First-principles data

Q: What does DFT-LDA give for the (110) surface of monoclinic tungsten diphosphide (film 5.8 angstroms in thickness)?
A: The electronic density of states near the Fermi level (within about 0.2 eV) is 0.521 states/eV per atom.

Q: What does rev-vdW-DF2 give for the (100) surface of C54 titanium digermanide in Fddd (film 3.7 angstroms in thickness)?
A: The electronic density of states near the Fermi level (within about 0.2 eV) is 0.736 states/eV per atom.

Task: estimate the DFT (PBEsol) result for the (10$\bar{1}$0) surface of hexagonal palladium silicide (film 5.6 angstroms in thickness).
Answer: electronic density of states near the Fermi level (within about 0.2 eV) 0.317 states/eV per atom

Task: estimate the DFT-LDA result for the (001) surface of rock-salt InN in Fm-3m (7.1 Å film) (remark: doubtful).
Answer: electronic density of states near the Fermi level (within about 0.2 eV) 0.167 states/eV per atom

Task: estimate the DFT (PBEsol) result for the (001) surface of orthorhombic PtSi in Pnma (14.8 Å film).
Answer: electronic density of states near the Fermi level (within about 0.2 eV) 0.352 states/eV per atom

Q: What does DFT (PBE) give for the (10$\bar{1}$1) surface of hexagonal GST124 in R$\bar{3}$m (film 7.5 angstroms in thickness)?
A: The electronic density of states near the Fermi level (within about 0.2 eV) is 0.641 states/eV per atom.

Q: What does DFT (PBEsol) give for the (010) surface of ZrTi3N4 in C2/m (6.1 Å film)?
A: The electronic density of states near the Fermi level (within about 0.2 eV) is 0.477 states/eV per atom.

Task: estimate the WC result for BaFe2PAs in I4mm.
Answer: electronic density of states near the Fermi level (within about 0.2 eV) 0.578 states/eV per atom

Task: estimate the DFT-LDA result for the (110) surface of MnNiAl2 in P4/mmm (5.9 Å film).
Answer: electronic density of states near the Fermi level (within about 0.2 eV) 0.839 states/eV per atom, spin polarization near E$_F$ -20.25 % and highest spin magnetic moment among all atomic sites 2.786 μB

Q: What does DFT-LDA give for the (110) surface of CNTi$_2$ in P4/mmm (film 8.5 angstroms in thickness)?
A: The electronic density of states near the Fermi level (within about 0.2 eV) is 0.265 states/eV per atom.

Task: estimate the DFT (PBE) result for the (0001) surface of dhcp cobalt (film 14.1 angstroms in thickness).
Answer: electronic density of states near the Fermi level (within about 0.2 eV) 0.900 states/eV per atom, spin polarization near E$_F$ -66.01 % and highest spin magnetic moment among all atomic sites 1.712 μB

Q: What does r2SCAN meta-GGA give for the (100) surface of orthorhombic molybdenum digermanide (film 12.6 angstroms in thickness)?
A: The electronic density of states near the Fermi level (within about 0.2 eV) is 0.440 states/eV per atom.